* Zr3NiSi4 (Pm): PBE enthalpy of formation -0.65 eV/atom
* orthorhombic ordered AuTa0.5Nb0.5S3 (Pmc21, #26): LDA (remark: doubtful: it includes the strain energy of another functional's geometry) enthalpy of formation -0.66 eV/atom
* RhCo (P-6m2): rVV10 enthalpy of formation 0.06 eV/atom
* tetragonal ordered Mg0.5Cd0.5PbO2 (P4mm, #99): MACE-MPA-0 (machine-learned potential) (remark: doubtful: it includes the strain energy of another functional's geometry) enthalpy of formation -1.41 eV/atom
* trigonal WSn2ReS8 (P3m1, #156): rev-vdW-DF2 (remark: doubtful: it includes the strain energy of another functional's geometry) enthalpy of formation -0.38 eV/atom
* monoclinic InGa4BN6 (Cm, #8): revPBE (remark: doubtful: it includes the strain energy of another functional's geometry) enthalpy of formation -0.27 eV/atom
* w-BN (P63mc): LAK enthalpy of formation -1.26 eV/atom [measured: formation enthalpy = -262 kJ/mol (w-BN (wurtzitic), 298 K, derived from measured w-BN to h-BN transformation enthalpy, differential scanning calorimetry)]
* monoclinic Ir2PtPdSi4 (Pm, #6): PET-MAD-S 1.6 (machine-learned potential) enthalpy of formation -0.72 eV/atom
* Bi2AuAlSe5 (P3m1): LDA (remark: doubtful: it includes the strain energy of another functional's geometry) enthalpy of formation -0.31 eV/atom
* orthorhombic HfSi (Cmcm, #63): PBE enthalpy of formation -0.45 eV/atom [measured: HfSi (Pnma): formation enthalpy = -34 kcal/mol, or -0.737 eV/atom (298 K, listed as formation energy)]
* orthorhombic TaVWC3 (Imm2, #44): MACE-MPA-0 (machine-learned potential) enthalpy of formation -0.33 eV/atom
* cubic ZrSi (Fm-3m, #225): SCAN enthalpy of formation -0.73 eV/atom [measured: ZrSi (FeB type, Pnma): formation enthalpy = -0.802 eV/atom (298 K)]
* monoclinic ordered Hg0.125Zn0.875Te (Pm, #6): r2SCAN enthalpy of formation -0.51 eV/atom
* hexagonal TaTiN2 (P-6m2, #187): PET-OMAD-S (machine-learned potential) enthalpy of formation -1.54 eV/atom
* trigonal HfTiTaN3 (P-3m1, #164), P-3m1 ordering, 0% unlike pairs: r2SCAN enthalpy of formation -1.59 eV/atom
* TiWN2 (P-6m2): LDA (remark: doubtful: it includes the strain energy of another functional's geometry) enthalpy of formation -1.47 eV/atom
* orthorhombic ordered Sn0.75Si0.25O2 (Pmmm, #47), Pmmm ordering, 0% unlike pairs: LDA (remark: doubtful: it includes the strain energy of another functional's geometry) enthalpy of formation -2.13 eV/atom
* orthorhombic Pb3ZrTi2O9 (Cmm2, #35): PBE (remark: doubtful: it includes the strain energy of another functional's geometry) enthalpy of formation -2.36 eV/atom
* TaSi3C4 (P3m1): PET-MAD-S 1.6 (machine-learned potential) enthalpy of formation -0.17 eV/atom
* rhombohedral ordered Cd0.2Zn0.8S0.8Te0.2 (R3m, #160): PBE+D3 enthalpy of formation -0.74 eV/atom
* cubic BaNbPt4 (F-43m, #216): PBE (remark: doubtful: it includes the strain energy of another functional's geometry) enthalpy of formation -0.10 eV/atom
* cubic InRuF4 (P-43m, #215): PBEsol enthalpy of formation -1.19 eV/atom
* trigonal CdPbTe2 (P3m1, #156): PET-OMAD-S (machine-learned potential) enthalpy of formation -0.22 eV/atom
* CuBO2 (P21/c): PBEsol enthalpy of formation -1.56 eV/atom
* InBAsP (Pmm2): PBE enthalpy of formation 0.14 eV/atom
* trigonal TiSiC2 (P3m1, #156): PET-MAD-S 1.6 (machine-learned potential) enthalpy of formation -0.28 eV/atom
* wurtzite CdO (P63mc): PBE enthalpy of formation -1.01 eV/atom [measured: CdO (NaCl structure, Fm-3m): formation enthalpy = -61 kcal/mol]
* trigonal Zn3S2Se (P3m1, #156): PW91 (remark: doubtful: it includes the strain energy of another functional's geometry) enthalpy of formation -0.80 eV/atom
* Ge3Si3N8 (Cc): LDA (remark: doubtful: it includes the strain energy of another functional's geometry) enthalpy of formation -0.84 eV/atom
* rhombohedral Zr3CN (R-3, #148): PBEsol enthalpy of formation -1.15 eV/atom
* trigonal ordered CuGa0.5Al0.5O2 (P-3m1, #164): revTPSS (remark: doubtful: it includes the strain energy of another functional's geometry) enthalpy of formation -1.67 eV/atom
* tetragonal BaBiS2F (P4/nmm, #129): PBE+D3(BJ) enthalpy of formation -1.88 eV/atom